Within r2SCAN meta-GGA, ZrHfCN in Cm (+2% biaxial strain in the (010) plane) is found to have a density of electronic states g(E) within roughly 0.2 eV on either side of the Fermi level of 0.239 states/eV per atom, a strain-induced change in total energy of 16.61 meV atom⁻¹ and a mean in-plane stress (negative in compression) of 10.66 GPa.

Within r2SCAN meta-GGA, ZrHf2Nb in Pmm2 is found to have a density of electronic states g(E) within roughly 0.2 eV on either side of the Fermi level of 1.056 states/eV per atom and an average Fermi velocity of 3.317 10⁵ m/s.

Within DFT (PBEsol), Zr2NO in R-3m (at 2.5 GPa) is found to have a density of electronic states g(E) within roughly 0.2 eV on either side of the Fermi level of 0.386 states/eV per atom and an average Fermi velocity of 7.394 10⁵ m/s.

Within BLYP, hexagonal close-packed La (under biaxial strain of +1.6% in the (0001) plane, other dimensions fixed) is found to have a density of electronic states g(E) within roughly 0.2 eV on either side of the Fermi level of 2.216 states/eV per atom, a strain-induced change in total energy of 4.287 meV atom⁻¹ and a mean in-plane stress (negative in compression) of 0.896 GPa.

Within SCAN, NiPt<sub>2</sub>Si<sub>4</sub>Ti in Pm, #6 is found to have a density of electronic states g(E) within roughly 0.2 eV on either side of the Fermi level of 0.508 states/eV per atom.

Ag<sub>4</sub>CaCd<sub>2</sub>Sn in R-3m, #166 was studied in r2SCAN+rVV10, where its density of electronic states g(E) within roughly 0.2 eV on either side of the Fermi level equals 0.349 states/eV per atom.

Ca<sub>2</sub>Cl<sub>2</sub>CuO<sub>2</sub> in I4/mmm, #139 was studied in DFT (PBEsol), where its density of electronic states g(E) within roughly 0.2 eV on either side of the Fermi level equals 0.122 states/eV per atom.

Co<sub>3</sub>GePtSi<sub>3</sub> in R3, #146 (at 7.5 GPa) was studied in DFT (PBEsol), where its density of electronic states g(E) within roughly 0.2 eV on either side of the Fermi level equals 0.425 states/eV per atom.